Computed values

formula	symmetry	case	functional	remark	surface energy [J/m²]
BiInO2	R-3m	(01-12) surface	r2SCAN+rVV10	-	0.85
NdFe4Al8	I4/mmm	(101) surface	r2SCAN	-	1.75
Ti6PtIn	Pm-3	(201) surface	r2SCAN	-	1.99
Zr3TiPb2N2	P3m1	(01-11) surface	r2SCAN	-	1.28
sulvanite Cu3VS4	-	(311) surface	r2SCAN	may be polar	0.69
Li3V2Sb4	P6_3/mmc	(10-11) surface	PBEsol	-	0.94
Fe3C	P6322	(11-22) surface	r2SCAN	-	2.25
Li2BiTe3	P-1	(100) surface	r2SCAN	-	0.18
chalcopyrite ZnGeP2	-	(101) surface	r2SCAN+rVV10	-	1.09
Rb2Te2	Pbam	(031) surface	r2SCAN+rVV10	-	0.32
TaAs	I4_1md	(114) surface	r2SCAN	-	2.14
InAlSb2	P-4m2	(112) surface	r2SCAN+rVV10	-	0.64
Na2MnGeS4	I-4	(213) surface	r2SCAN	perhaps lowered by a distortion	0.52
Al3BN4	Cm	(31-3) surface	r2SCAN	-	1.86
Hf5CuSn3	P63/mcm	(0001) surface	PBEsol	-	1.77
LaPtSi2	Cmcm	(131) surface	r2SCAN	-	1.26
Ca3HgBi2	P-3m1	(0001) surface	r2SCAN	-	0.44
Au5Tl	P6/mmm	(21-31) surface	r2SCAN	-	0.72
Cu2HgSnTe3Se	Cm	(100) surface	r2SCAN	-	0.33
HgCdO2	C2/m	(11-1) surface	r2SCAN+rVV10	-	0.63
Ta6Co16Si7	Fm-3m	(111) surface	r2SCAN	-	2.85
Pt4Si	Pbcm	(010) surface	r2SCAN	-	1.42
SiPN3	Pmn2_1	(101) surface	r2SCAN	may be polar	1.52
Al2SiSe	I-42d	(211) surface	r2SCAN+rVV10	-	0.97
Ni5O8	R-3m	(01-12) surface	r2SCAN+U	may be polar	1.28
LiSiB	P63mc	(11-20) surface	r2SCAN	-	1.46
Th4NiGe8	Pmm2	(013) surface, no spin	r2SCAN	-	1.14
half-Heusler ZrCoSb	-	(100) surface, spin-unpolarized	r2SCAN	-	2.02
Li2CaGeO4	I-42m	(100) surface	r2SCAN	-	1.15
Ti2Ta2NbC5	C2/m	(010) surface	r2SCAN	-	1.73
spinel CuTi2S4	-	(100) surface	r2SCAN	-	0.55
Ti7Ni3	P6_3mc	(21-30) surface, spin-unpolarized	r2SCAN	-	2.03